Relaxed structures from a DFT study of these cases:
- B on Si's site with added H near the interface of Si4O5N2 on Si(001)
- B on Si's site near the interface of Si4O5N2 on Si(001)

They can include metastable forms and reference structures, such as a clean host or a free molecule. Learned potentials proposed many of the starting structures, and made any amorphous part.

A periodic cell (BH7N22O54Si153), relaxed in r2SCAN:
237
Lattice="11.5491 0 0 0 11.5491 0 -0.5436 -0.5228 28.8671" pbc="T T T"
O 10.913 7.289 0.15
O 3.303 11.323 0.323
O 0.397 11.351 0.301
Si 10.302 11.415 0.499
Si 9.3 3.84 0.564
O 5.151 6.025 0.593
Si 4.946 11.249 0.625
Si 2.197 3.56 0.655
Si 4.572 7.535 0.654
Si 5.195 3.284 0.825
Si 9.471 7.444 0.995
Si 2.271 7.591 1.014
Si 1.846 11.353 1.122
Si 9.56 1.788 1.81
O 5.548 8.072 1.844
Si 5.471 5.236 2.038
Si 1.79 5.528 2.021
Si 9.551 9.576 1.958
Si 5.482 1.457 2.135
Si 1.837 1.829 2.234
Si 9.378 5.515 2.223
Si 5.531 9.664 2.291
Si 1.817 9.425 2.382
Si 7.58 1.722 3.264
Si 11.35 1.86 3.412
Si 7.39 5.605 3.415
Si 11.4 5.56 3.427
Si 7.614 9.653 3.391
Si 3.646 5.561 3.506
Si 11.335 9.457 3.516
Si 3.695 1.725 3.634
Si 3.686 9.57 3.746
Si 7.491 3.652 4.736
Si 7.493 7.61 4.705
Si 7.577 -0.064 4.821
Si 11.349 7.499 4.813
Si 11.355 11.451 4.789
Si 3.693 3.689 4.918
Si 11.371 3.705 4.861
Si 3.692 7.514 4.876
Si 3.637 11.452 5.06
Si 9.4 7.534 6.138
Si 9.468 -0.1 6.202
Si 1.738 3.687 6.24
Si 5.638 3.678 6.218
Si 9.407 3.704 6.167
Si 1.728 7.536 6.189
Si 5.634 7.557 6.186
Si 5.655 11.433 6.232
Si 1.66 -0.108 6.261
Si 9.409 5.633 7.546
Si 1.699 9.478 7.538
Si 9.434 9.479 7.513
Si 1.714 1.789 7.622
Si 5.622 1.778 7.604
Si 9.441 1.802 7.581
Si 1.735 5.633 7.582
Si 5.641 5.63 7.557
Si 5.61 9.482 7.555
Si 3.672 1.765 8.929
Si 3.688 5.64 8.921
Si 11.345 5.639 8.931
Si 3.639 9.499 8.872
Si 7.529 9.486 8.915
Si 11.346 9.488 8.907
Si 7.527 1.781 8.967
Si 11.351 1.791 8.967
Si 7.524 5.636 8.957
Si -0.191 -0.155 10.312
Si 3.649 -0.162 10.281
Si 7.51 -0.158 10.315
Si -0.188 3.708 10.306
Si 3.677 3.689 10.273
Si 7.514 3.708 10.311
Si -0.186 7.593 10.281
Si 3.649 7.602 10.26
Si 7.52 7.582 10.296
Si 1.759 3.669 11.644
Si 9.454 7.609 11.644
Si 5.567 7.663 11.623
Si 1.751 -0.166 11.679
Si 5.554 -0.161 11.659
Si 9.436 -0.152 11.678
Si 5.579 3.715 11.661
Si 9.438 3.679 11.654
Si 1.736 7.568 11.663
Si 9.496 5.645 12.909
Si 5.5 5.725 12.904
Si 5.559 1.758 13.007
Si 9.42 1.763 13.047
Si 1.744 5.595 12.976
Si 1.732 1.757 13.053
Si 1.787 9.476 13.08
Si 5.598 9.529 13.117
Si 9.424 9.502 13.077
Si 7.501 5.805 14.068
Si -0.178 5.482 14.326
Si -0.21 1.686 14.419
Si 7.465 1.736 14.386
Si 3.672 1.799 14.415
Si 3.635 5.713 14.373
Si -0.176 9.415 14.388
Si 3.695 9.456 14.531
Si 7.535 9.628 14.525
Si 7.301 3.874 15.287
Si -0.037 7.42 15.616
Si 7.498 7.565 15.631
Si 3.628 3.776 15.726
Si -0.202 -0.248 15.804
Si 3.728 -0.099 15.812
Si 11.239 3.566 15.816
Si 3.572 7.52 15.957
Si 7.611 -0.006 16.061
Si 9.038 3.864 16.743
Si 5.603 4.465 16.812
Si 9.503 7.112 16.778
B 1.64 7.59 16.831
Si 1.734 0.157 17.018
H 1.698 1.656 17.013
Si 1.689 4.088 17.029
Si 5.698 6.834 16.974
H 1.596 5.6 17.159
Si 5.571 -0.029 17.31
N 9.268 5.44 17.384
Si 9.672 -0.053 17.484
O 8.29 2.771 17.791
O 1.362 8.05 18.068
O 5.363 10.117 18.203
N 5.638 1.349 18.442
O 6.027 3.963 18.356
N 9.788 7.617 18.437
O 10.233 1.102 18.544
O 2.012 3.564 18.546
O 6.241 6.976 18.526
O 9.474 10.215 18.466
Si 6.887 2.607 18.617
Si 9.671 5.982 18.931
Si 1.835 -0.057 19.36
O 11.082 5.357 19.432
Si 9.386 8.92 19.434
O 3.403 8.663 19.519
Si 4.423 9.933 19.538
N 3.552 -0.113 19.617
Si 1.789 8.405 19.6
Si 4.536 1.307 19.81
Si 7.115 7.052 19.891
N 1.032 1.452 19.984
N 7.793 8.65 20.015
N 1.167 9.99 20.04
Si 10.853 1.3 20.051
O 7.393 2.319 20.119
Si 1.92 2.991 20.055
N 8.457 5.903 20.112
O 1.315 7.081 20.491
N 3.477 2.496 20.61
O 7.554 -0.312 20.798
Si 0.423 5.677 20.753
O 10.367 9.011 20.778
O 5.402 9.686 20.8
O 10.58 -0.024 20.928
O 10.143 2.49 20.899
O 1.325 4.289 20.939
H 6.133 6.829 20.952
Si 7.007 9.735 21.063
Si 7.049 1.174 21.239
Si -0.109 10.183 21.187
N 5.371 1.135 21.358
Si 9.01 5.643 21.715
N 10.755 5.876 21.997
H 2.923 0.477 22.112
Si 3.886 1.581 22.098
O 8.629 4.155 22.224
Si 9.251 2.668 22.266
O 7.999 1.643 22.46
O 8.104 6.698 22.547
O 7.307 9.27 22.6
O 0.556 10.364 22.666
Si 7.229 7.814 23.313
O 5.642 7.422 23.366
O 10.177 2.45 23.563
O 3.949 2.036 23.662
H 1.262 4.735 23.719
Si 10.963 6.167 23.693
O 10.802 7.753 24.045
Si 1.012 10.885 24.162
H 7.068 4.384 24.32
N 0.861 5.465 24.293
O 3.229 8.089 24.334
O 2.518 -0.076 24.384
O 9.651 5.542 24.439
O 0.055 0.551 24.615
Si 4.709 7.509 24.686
Si 3.583 1.031 24.931
Si 10.49 1.667 24.938
N 7.838 7.748 24.914
N 0.879 9.48 25.124
N 7.11 4.95 25.157
Si 8.387 6.083 25.306
Si 10.904 8.751 25.328
O 4.919 0.263 25.428
O 4.6 6.023 25.368
O 9.79 9.915 25.423
Si 2.198 8.498 25.542
O 9.211 0.921 25.596
N 5.379 8.616 25.821
O 11.009 2.779 25.977
Si 1.347 5.544 25.952
Si 7.061 8.829 26.032
N 7.275 10.551 26.024
O 3.031 1.942 26.148
Si 5.734 5.14 26.159
O 1.812 7.071 26.211
Si 8.903 11.015 26.238
O 2.475 4.462 26.378
Si 5.937 -0.084 26.661
O 10.878 7.904 26.7
O 2.96 9.374 26.655
N 5.098 3.669 26.789
N 8.869 6.147 26.932
Si 3.402 3.287 27.014
N 0.005 5.25 26.998
Si 4.455 9.099 27.174
O 6.493 1.296 27.307
Si -0.393 3.612 27.346
O 6.294 6.029 27.41
Si 10.458 6.504 27.413
O 7.46 8.375 27.547
O 9.232 11.011 27.831
Si 6.079 2.752 27.927
Si 7.628 6.788 27.94
N 5.102 10.535 27.885
O 0.724 2.83 28.201
O 4.379 7.885 28.221
O 9.89 3.595 28.317
O 7.433 3.449 28.474
H 1.206 7.315 28.527
N 3.19 2.995 28.73

A periodic cell (BH7N22O54Si153), relaxed in r2SCAN:
237
Lattice="11.5491 0 0 0 11.5491 0 -0.5436 -0.5228 28.8671" pbc="T T T"
O 10.916 7.287 0.156
O 0.401 11.35 0.298
O 3.307 11.321 0.321
Si 10.306 11.417 0.5
Si 9.303 3.838 0.556
O 5.151 6.023 0.589
Si 4.577 7.535 0.649
Si 4.95 11.251 0.621
Si 2.194 3.558 0.658
Si 5.189 3.279 0.823
Si 9.474 7.447 1
Si 2.278 7.586 1.016
Si 1.85 11.35 1.12
Si 9.567 1.789 1.81
O 5.563 8.072 1.831
Si 5.473 5.232 2.034
Si 1.799 5.525 2.028
Si 9.559 9.578 1.961
Si 5.488 1.455 2.134
Si 1.842 1.825 2.236
Si 9.388 5.511 2.219
Si 5.54 9.662 2.283
Si 1.823 9.422 2.38
Si 7.587 1.719 3.263
Si 11.357 1.857 3.415
Si 7.397 5.597 3.411
Si 11.407 5.556 3.432
Si 7.622 9.65 3.39
Si 3.656 5.557 3.51
Si 11.343 9.454 3.517
Si 3.702 1.721 3.634
Si 3.695 9.565 3.739
Si 7.501 3.646 4.737
Si 7.504 7.604 4.702
Si 7.587 -0.068 4.82
Si 11.359 7.497 4.817
Si 11.366 11.447 4.789
Si 3.705 3.682 4.921
Si 11.381 3.7 4.866
Si 3.704 7.512 4.877
Si 3.647 11.445 5.056
Si 9.409 7.531 6.141
Si 9.479 -0.107 6.2
Si 1.751 3.679 6.244
Si 5.651 3.668 6.223
Si 9.416 3.697 6.171
Si 1.74 7.534 6.191
Si 5.647 7.553 6.186
Si 5.664 11.426 6.229
Si 1.672 11.434 6.26
Si 9.421 5.628 7.547
Si 1.714 9.475 7.543
Si 9.446 9.477 7.517
Si 1.73 1.778 7.624
Si 5.636 1.765 7.607
Si 9.454 1.79 7.584
Si 1.75 5.628 7.583
Si 5.654 5.625 7.558
Si 5.624 9.478 7.555
Si 3.689 1.752 8.934
Si 3.704 5.634 8.921
Si 11.358 5.633 8.931
Si 3.657 9.494 8.877
Si 7.54 9.49 8.921
Si 11.36 9.484 8.911
Si 7.541 1.757 8.971
Si 11.367 1.777 8.969
Si 7.537 5.632 8.959
Si -0.171 -0.165 10.324
Si 3.675 -0.173 10.295
Si 7.526 -0.17 10.349
Si -0.171 3.698 10.3
Si 3.69 3.682 10.271
Si 7.526 3.691 10.297
Si -0.167 7.587 10.281
Si 3.666 7.596 10.263
Si 7.535 7.584 10.292
Si 1.773 3.661 11.642
Si 5.598 3.701 11.649
Si 9.449 3.658 11.635
Si 9.469 7.611 11.637
Si 5.587 7.666 11.624
Si 1.775 -0.183 11.688
Si 5.566 -0.169 11.702
Si 9.464 -0.17 11.708
Si 1.754 7.56 11.665
Si 9.502 5.631 12.865
Si 5.525 5.712 12.876
Si 1.764 1.746 13.049
Si 5.56 1.772 13.034
Si 1.763 5.587 12.973
Si 9.445 1.764 13.058
Si 1.821 9.461 13.093
Si 9.475 9.476 13.111
Si 5.601 9.505 13.157
Si 7.523 5.79 14.044
Si -0.198 5.467 14.281
Si 3.681 5.696 14.344
Si -0.169 1.671 14.415
Si 7.485 1.747 14.394
Si -0.114 9.369 14.436
Si 3.67 1.824 14.456
Si 7.568 9.611 14.535
Si 3.694 9.401 14.588
Si 7.296 3.893 15.307
Si 0.091 7.34 15.641
Si 7.512 7.529 15.625
Si -0.172 -0.257 15.806
Si 3.738 -0.11 15.808
Si -0.198 3.571 15.791
Si 3.562 3.828 15.766
Si 3.525 7.416 15.989
Si 7.624 -0.006 16.055
Si 9.09 3.76 16.684
Si 9.576 7.215 16.726
Si 5.58 4.46 16.815
Si 1.755 0.205 17.006
H 1.733 1.703 17.025
Si 5.688 6.821 16.957
B 1.665 6.957 17.001
Si 1.705 4.589 17.102
Si 5.581 -0.032 17.305
H 10.628 5.234 17.262
N 9.612 5.387 17.378
Si 9.682 -0.032 17.465
O 8.307 2.772 17.791
O 1.397 7.728 18.17
O 5.384 10.126 18.217
N 5.645 1.357 18.424
O 6.049 3.972 18.356
N 9.73 7.659 18.414
O 10.24 1.122 18.524
O 1.966 3.788 18.548
O 6.269 6.971 18.504
O 9.443 10.248 18.459
Si 6.891 2.607 18.609
Si 9.719 6.072 18.999
Si 1.842 -0.054 19.325
Si 9.354 8.968 19.436
O 11.136 5.479 19.48
O 3.416 8.665 19.5
Si 4.42 9.94 19.536
N 3.555 -0.102 19.607
Si 1.809 8.337 19.594
Si 4.53 1.326 19.784
N 1.05 1.502 19.923
Si 7.104 7.068 19.883
Si 10.878 1.324 20.024
Si 1.923 3.065 20.003
N 7.775 8.665 20.026
N 1.173 9.964 19.978
O 7.403 2.317 20.108
N 8.464 5.917 20.099
N 3.481 2.54 20.553
O 1.361 7.116 20.663
O 7.54 -0.306 20.811
Si 0.465 5.718 20.833
O 10.358 9.029 20.757
O 5.384 9.696 20.815
O 10.631 -0.013 20.893
O 10.146 2.493 20.889
H 6.124 6.819 20.939
O 1.321 4.301 20.984
Si 6.985 9.746 21.08
Si -0.078 10.179 21.145
Si 7.036 1.186 21.235
N 5.356 1.163 21.341
Si 9.008 5.644 21.723
N 10.742 5.88 22.024
H 2.875 0.55 22.074
Si 3.866 1.629 22.063
O 8.617 4.154 22.202
Si 9.25 2.669 22.254
O 7.993 1.651 22.453
O 8.091 6.703 22.532
O 7.294 9.273 22.611
O 0.582 10.351 22.63
Si 7.221 7.813 23.316
O 5.637 7.414 23.365
O 3.944 2.055 23.639
O 10.167 2.463 23.558
H 1.203 4.687 23.745
Si 10.949 6.164 23.717
O 10.791 7.746 24.073
Si 1.018 10.883 24.129
H 7.07 4.37 24.344
N 0.851 5.458 24.298
O 3.227 8.092 24.328
O 2.52 -0.066 24.357
O 9.63 5.532 24.444
O 0.047 0.545 24.568
Si 4.705 7.511 24.686
Si 3.583 1.044 24.906
Si 10.498 1.667 24.924
N 7.831 7.748 24.915
N 0.878 9.487 25.108
N 7.102 4.953 25.169
Si 8.377 6.085 25.317
Si 10.906 8.759 25.342
O 4.918 0.278 25.412
O 4.594 6.03 25.378
O 9.788 9.918 25.432
Si 2.194 8.503 25.532
O 9.223 0.927 25.598
N 5.377 8.623 25.816
O 11.041 2.772 25.961
Si 1.343 5.546 25.954
Si 7.058 8.836 26.031
N 7.274 10.559 26.019
O 3.029 1.95 26.128
Si 5.727 5.146 26.17
O 1.803 7.076 26.199
Si 8.903 11.023 26.241
O 2.47 4.466 26.385
Si 5.931 -0.075 26.648
O 2.954 9.377 26.648
O 10.886 7.918 26.718
N 5.092 3.674 26.793
N 8.869 6.161 26.939
Si 3.398 3.286 27.01
N -0.001 5.252 26.997
Si 4.45 9.104 27.168
O 6.491 1.303 27.297
Si -0.395 3.609 27.335
O 6.293 6.038 27.416
Si 10.46 6.512 27.419
O 7.455 8.385 27.547
O 9.228 11.017 27.834
Si 6.073 2.754 27.929
Si 7.627 6.8 27.947
N 5.096 10.543 27.874
O 0.711 2.835 28.211
O 4.373 7.89 28.215
O 9.866 3.574 28.276
O 7.418 3.453 28.49
H 1.213 7.302 28.527
N 3.184 2.986 28.726

A periodic cell (BH7N22O54Si153), relaxed in r2SCAN:
237
Lattice="11.5491 0 0 0 11.5491 0 -0.5436 -0.5228 28.8671" pbc="T T T"
O 10.919 7.287 0.152
O 3.309 11.323 0.324
O 0.404 11.35 0.3
Si 10.308 11.415 0.5
Si 9.305 3.836 0.552
O 5.152 6.024 0.591
Si 4.952 11.252 0.622
Si 2.196 3.559 0.658
Si 4.577 7.536 0.651
Si 5.19 3.28 0.822
Si 9.478 7.445 0.997
Si 2.278 7.588 1.017
Si 1.852 11.351 1.123
Si 9.569 1.788 1.808
O 5.561 8.072 1.836
Si 5.476 5.233 2.034
Si 1.802 5.526 2.029
Si 9.562 9.576 1.96
Si 5.49 1.456 2.134
Si 1.845 1.827 2.237
Si 9.393 5.51 2.216
Si 5.542 9.664 2.284
Si 1.825 9.423 2.382
Si 7.591 1.72 3.261
Si 11.358 1.858 3.413
Si 7.402 5.599 3.408
Si 11.409 5.557 3.43
Si 7.625 9.65 3.389
Si 3.659 5.559 3.511
Si 11.345 9.454 3.517
Si 3.705 1.723 3.635
Si 3.698 9.568 3.742
Si 7.505 3.649 4.734
Si 7.507 7.605 4.702
Si 7.591 -0.067 4.818
Si 11.36 7.498 4.816
Si 11.367 11.448 4.787
Si 3.708 3.684 4.921
Si 11.383 3.701 4.863
Si 3.707 7.514 4.878
Si 3.65 11.448 5.058
Si 9.412 7.533 6.141
Si 9.482 -0.105 6.199
Si 1.751 3.682 6.24
Si 5.657 3.671 6.22
Si 9.419 3.699 6.17
Si 1.741 7.535 6.189
Si 5.651 7.557 6.188
Si 5.669 11.428 6.227
Si 1.672 -0.112 6.258
Si 9.424 5.631 7.546
Si 1.714 9.477 7.539
Si 9.449 9.48 7.517
Si 1.727 1.782 7.621
Si 5.645 1.768 7.604
Si 9.457 1.793 7.582
Si 1.751 5.629 7.581
Si 5.659 5.627 7.556
Si 5.628 9.484 7.558
Si 3.692 1.757 8.918
Si 3.706 5.635 8.916
Si 11.361 5.634 8.931
Si 3.655 9.5 8.873
Si 7.545 9.497 8.923
Si 11.363 9.488 8.911
Si 7.549 1.761 8.973
Si 11.366 1.782 8.971
Si 7.542 5.634 8.96
Si -0.17 -0.16 10.325
Si 3.67 -0.159 10.283
Si -0.173 3.703 10.305
Si 3.692 3.679 10.26
Si 7.532 3.694 10.3
Si -0.162 7.589 10.278
Si 3.671 7.599 10.253
Si 7.539 7.589 10.29
Si 7.535 -0.164 10.355
Si 1.779 3.653 11.634
Si 5.596 3.694 11.639
Si 9.449 3.667 11.65
Si 9.474 7.617 11.635
Si 5.589 7.668 11.617
Si 1.777 -0.153 11.684
Si 5.559 -0.159 11.684
Si 9.475 -0.159 11.722
Si 1.763 7.563 11.657
Si 9.5 5.649 12.877
Si 5.522 5.706 12.858
Si 5.55 1.769 13.028
Si 1.782 5.58 12.957
Si 1.743 1.762 13.075
Si 9.452 1.775 13.079
Si 1.854 9.48 13.065
Si 5.601 9.519 13.136
Si 9.491 9.473 13.116
Si 7.507 5.768 14.043
Si -0.179 5.439 14.267
Si 3.691 5.685 14.339
Si 7.474 1.733 14.383
Si -0.069 9.411 14.412
Si -0.183 1.737 14.475
Si 3.665 1.829 14.457
Si 7.562 9.645 14.516
Si 3.706 9.408 14.584
Si 7.302 3.862 15.297
Si 0.322 7.332 15.507
Si 7.346 7.563 15.556
Si -0.171 -0.236 15.817
Si 3.738 -0.106 15.808
Si 3.559 3.829 15.775
Si -0.232 3.652 15.886
Si 3.523 7.412 15.978
H 10.361 7.521 16.021
Si 7.619 -0.004 16.062
Si 9.054 3.84 16.739
Si 5.585 4.439 16.809
Si 9.148 7.066 16.89
Si 1.76 0.212 17.011
H 1.751 1.711 17.032
Si 5.641 6.795 16.981
B 1.683 6.923 17.014
Si 1.702 4.602 17.111
Si 5.574 -0.04 17.311
N 9.222 5.423 17.424
Si 9.675 -0.052 17.477
O 8.29 2.747 17.777
O 1.388 7.744 18.142
O 5.37 10.113 18.214
N 5.639 1.343 18.43
O 6.035 3.954 18.352
N 9.697 7.626 18.421
O 10.229 1.105 18.532
O 6.282 6.97 18.498
O 9.432 10.224 18.464
Si 6.889 2.595 18.61
O 1.974 3.8 18.553
Si 9.688 5.989 18.963
Si 1.836 -0.059 19.327
O 11.115 5.425 19.448
Si 9.344 8.941 19.443
O 3.404 8.653 19.497
Si 4.41 9.928 19.538
N 3.548 -0.112 19.612
Si 1.794 8.33 19.578
Si 4.525 1.316 19.789
N 1.042 1.499 19.919
Si 7.109 7.043 19.897
Si 10.87 1.316 20.03
Si 1.917 3.062 20
N 7.765 8.65 20.038
N 1.164 9.958 19.97
O 7.393 2.311 20.113
N 8.466 5.909 20.131
N 3.474 2.532 20.553
O 1.334 7.097 20.626
O 7.529 -0.315 20.813
Si 0.437 5.698 20.803
O 10.359 9.012 20.754
O 5.374 9.685 20.816
O 10.628 -0.022 20.899
O 10.135 2.484 20.892
H 6.11 6.799 20.937
O 1.307 4.291 20.98
Si 6.976 9.736 21.084
Si -0.083 10.167 21.143
Si 7.029 1.178 21.239
N 5.348 1.155 21.346
Si 9.003 5.638 21.737
N 10.739 5.87 22.018
H 2.863 0.549 22.078
Si 3.858 1.625 22.066
O 8.616 4.147 22.226
Si 9.243 2.662 22.26
O 7.986 1.642 22.457
O 8.087 6.694 22.557
O 7.287 9.271 22.618
O 0.586 10.339 22.626
Si 7.218 7.812 23.324
O 5.634 7.412 23.37
O 3.938 2.052 23.641
O 10.166 2.45 23.56
H 1.246 4.727 23.722
Si 10.954 6.163 23.708
O 10.789 7.748 24.058
Si 1.02 10.874 24.126
H 7.069 4.375 24.339
N 0.855 5.462 24.297
O 3.225 8.088 24.334
O 2.521 -0.074 24.359
O 9.64 5.535 24.451
O 0.049 0.535 24.566
Si 4.703 7.509 24.691
Si 3.582 1.039 24.907
Si 10.502 1.659 24.924
N 7.83 7.748 24.923
N 0.878 9.48 25.107
N 7.104 4.952 25.168
Si 8.38 6.085 25.316
Si 10.904 8.754 25.332
O 4.92 0.277 25.412
O 4.594 6.028 25.382
O 9.787 9.913 25.43
Si 2.193 8.498 25.538
O 9.227 0.922 25.604
N 5.375 8.623 25.82
O 11.05 2.762 25.961
Si 1.345 5.544 25.953
Si 7.056 8.835 26.036
N 7.274 10.557 26.023
O 3.03 1.945 26.131
Si 5.73 5.144 26.169
O 1.808 7.071 26.21
Si 8.905 11.017 26.242
O 2.471 4.462 26.383
Si 5.933 -0.076 26.649
O 10.885 7.909 26.707
O 2.951 9.377 26.652
N 5.093 3.672 26.793
N 8.868 6.156 26.94
Si 3.399 3.283 27.009
N -0.001 5.247 26.994
Si 4.448 9.106 27.17
O 6.493 1.302 27.299
Si -0.393 3.604 27.331
O 6.293 6.034 27.418
Si 10.46 6.506 27.415
O 7.452 8.383 27.553
O 9.231 11.008 27.835
Si 6.074 2.753 27.928
Si 7.626 6.797 27.947
N 5.096 10.544 27.875
O 0.71 2.834 28.215
O 4.375 7.893 28.22
O 9.865 3.568 28.269
O 7.417 3.453 28.493
H 1.212 7.306 28.529
N 3.185 2.986 28.726

A periodic cell (BH7N22O54Si153, charge +1, net moment 1 μB), relaxed in r2SCAN:
237
Lattice="11.5491 0 0 0 11.5491 0 -0.5436 -0.5228 28.8671" pbc="T T T"
O 10.905 7.294 0.154
O 3.305 11.33 0.319
O 0.399 11.358 0.296
Si 10.304 11.417 0.499
Si 9.295 3.843 0.575
O 5.147 6.027 0.591
Si 4.947 11.252 0.624
Si 2.194 3.559 0.658
Si 4.572 7.539 0.653
Si 5.195 3.284 0.831
Si 9.464 7.453 1.001
Si 2.271 7.599 1.015
Si 1.848 11.359 1.119
Si 9.562 1.791 1.812
O 5.556 8.077 1.836
Si 5.471 5.241 2.037
Si 1.791 5.534 2.017
Si 9.554 9.585 1.961
Si 5.488 1.457 2.138
Si 1.838 1.831 2.237
Si 9.376 5.523 2.228
Si 5.536 9.668 2.286
Si 1.819 9.434 2.381
Si 7.585 1.73 3.265
Si 11.353 1.868 3.414
Si 7.389 5.616 3.416
Si 11.403 5.571 3.425
Si 7.618 9.665 3.391
Si 3.647 5.571 3.501
Si 11.339 9.47 3.518
Si 3.7 1.733 3.632
Si 3.691 9.58 3.74
Si 7.499 3.663 4.735
Si 7.5 7.622 4.703
Si 7.585 -0.053 4.823
Si 11.361 -0.085 4.793
Si 11.357 7.511 4.811
Si 3.701 3.7 4.912
Si 11.38 3.717 4.858
Si 3.7 7.525 4.869
Si 3.646 -0.089 5.056
Si 9.408 7.55 6.135
Si 5.662 -0.103 6.229
Si 9.475 -0.083 6.207
Si 1.749 3.702 6.234
Si 5.645 3.693 6.213
Si 9.417 3.721 6.164
Si 1.739 7.552 6.182
Si 5.641 7.572 6.18
Si 1.672 -0.094 6.259
Si 9.422 5.651 7.542
Si 1.715 9.491 7.534
Si 9.446 9.494 7.513
Si 1.732 1.807 7.616
Si 5.629 1.795 7.596
Si 9.454 1.825 7.584
Si 1.752 5.65 7.575
Si 5.651 5.647 7.551
Si 5.621 9.495 7.55
Si 3.688 1.788 8.929
Si 3.703 5.659 8.916
Si 7.535 5.657 8.95
Si 11.362 5.662 8.921
Si 3.655 9.516 8.87
Si 7.538 9.504 8.911
Si 11.364 9.507 8.901
Si 7.53 1.81 8.958
Si 11.375 1.812 8.963
Si -0.161 -0.137 10.303
Si 3.671 -0.143 10.275
Si 7.528 -0.131 10.296
Si -0.165 3.736 10.294
Si 3.693 3.716 10.275
Si 7.51 3.736 10.309
Si -0.163 7.613 10.274
Si 3.669 7.62 10.259
Si 7.534 7.598 10.292
Si 5.581 -0.119 11.646
Si 9.457 -0.129 11.649
Si 1.778 3.705 11.644
Si 9.451 3.688 11.618
Si 9.475 7.624 11.63
Si 5.584 7.686 11.627
Si 1.78 -0.145 11.68
Si 5.582 3.767 11.682
Si 1.758 7.589 11.661
Si 9.502 5.645 12.868
Si 1.744 1.788 13.041
Si 5.576 1.796 13.002
Si 9.447 1.78 13.016
Si 1.756 5.63 12.99
Si 5.492 5.78 12.957
Si 9.458 9.528 13.044
Si 1.83 9.492 13.082
Si 5.656 9.569 13.093
Si 7.533 5.817 14.063
Si -0.185 5.451 14.299
Si -0.197 1.692 14.403
Si 7.502 1.763 14.353
Si 3.678 1.881 14.397
Si -0.145 9.434 14.366
Si 3.605 5.788 14.455
Si 3.768 9.551 14.51
Si 7.589 9.654 14.509
Si 7.339 3.882 15.28
Si -0.126 7.414 15.503
Si 7.623 7.589 15.607
Si -0.2 -0.247 15.788
Si 3.74 -0.013 15.781
Si -0.288 3.555 15.814
Si 3.631 3.827 15.761
Si 7.659 0.031 16.022
Si 3.857 7.678 16.006
Si 9.069 3.862 16.742
Si 5.647 4.463 16.807
Si 9.565 7.102 16.8
Si 5.883 6.817 16.934
Si 1.735 0.144 16.998
H 1.687 1.636 17.079
Si 1.683 4.112 17.056
Si 5.612 0.05 17.221
H 1.552 5.584 17.234
N 9.305 5.438 17.395
Si 9.684 -0.066 17.479
B 2.782 8.122 17.702
O 8.319 2.775 17.798
O 1.486 7.954 18.046
O 5.425 10.143 18.061
N 5.654 1.358 18.425
O 6.059 3.971 18.361
O 10.248 1.087 18.541
O 6.282 6.964 18.524
N 9.87 7.599 18.466
O 9.493 10.196 18.465
Si 6.914 2.611 18.617
O 2 3.523 18.558
Si 9.709 5.956 18.946
O 3.345 8.664 19.029
Si 1.844 -0.069 19.34
Si 9.405 8.902 19.438
Si 4.476 9.952 19.353
O 11.108 5.311 19.455
N 3.573 -0.15 19.554
Si 1.613 8.375 19.652
Si 4.555 1.29 19.793
Si 7.15 7.002 19.892
Si 10.857 1.286 20.047
N 1.043 1.409 19.995
N 7.817 8.606 20.005
O 7.409 2.28 20.115
Si 1.931 2.953 20.06
N 8.486 5.864 20.115
N 1.195 9.965 20.094
O 1.297 7.053 20.541
N 3.485 2.45 20.601
O 5.349 9.536 20.636
O 7.492 11.172 20.75
Si 0.407 5.598 20.801
O 10.395 8.995 20.786
O 10.566 -0.043 20.915
O 10.162 2.477 20.901
H 6.149 6.779 20.936
O 1.342 4.243 20.969
Si 6.959 9.666 21.012
Si 7.055 1.123 21.22
Si -0.123 10.187 21.235
N 5.375 1.086 21.339
Si 8.999 5.602 21.735
N 10.746 5.832 22.021
H 2.944 0.416 22.092
Si 3.894 1.532 22.091
O 8.608 4.11 22.222
Si 9.253 2.631 22.266
O 8.028 1.565 22.43
O 8.083 6.675 22.53
O 7.2 9.222 22.556
O 0.549 10.384 22.69
Si 7.188 7.775 23.306
O 5.609 7.363 23.367
O 3.949 2.008 23.642
O 10.175 2.429 23.564
Si 10.956 6.148 23.72
H 1.173 4.637 23.788
O 10.809 7.737 24.05
Si 1.011 10.892 24.2
H 7.054 4.367 24.338
N 0.856 5.446 24.306
O 3.214 8.079 24.333
O 2.52 -0.081 24.388
O 9.625 5.53 24.432
O 0.06 0.559 24.646
Si 4.688 7.488 24.698
Si 3.587 1.027 24.936
N 7.822 7.742 24.895
Si 10.482 1.667 24.957
N 0.871 9.475 25.131
N 7.091 4.95 25.162
Si 8.37 6.078 25.312
Si 10.896 8.745 25.334
O 4.924 0.264 25.426
O 4.577 6.013 25.394
O 9.782 9.909 25.41
Si 2.191 8.494 25.548
O 9.203 0.915 25.601
N 5.369 8.611 25.81
O 10.991 2.794 25.981
Si 1.343 5.539 25.97
Si 7.051 8.825 26.02
N 7.27 10.547 26.015
O 3.028 1.946 26.138
Si 5.722 5.135 26.176
O 1.799 7.068 26.21
Si 8.898 11.005 26.24
O 2.468 4.457 26.392
Si 5.938 -0.086 26.663
O 10.869 7.902 26.703
O 2.956 9.375 26.652
N 5.094 3.66 26.796
N 8.863 6.149 26.932
Si 3.4 3.282 27.022
N 0 5.251 27.011
Si 4.453 9.098 27.171
O 6.496 1.293 27.309
Si -0.398 3.614 27.36
O 6.289 6.028 27.417
Si 10.45 6.504 27.422
O 7.454 8.374 27.533
O 9.231 10.996 27.828
Si 6.079 2.747 27.936
Si 7.622 6.792 27.944
N 5.101 10.533 27.88
O 0.723 2.825 28.201
O 4.376 7.882 28.214
O 9.888 3.6 28.331
O 7.431 3.448 28.477
H 1.204 7.325 28.528
N 3.189 2.986 28.735
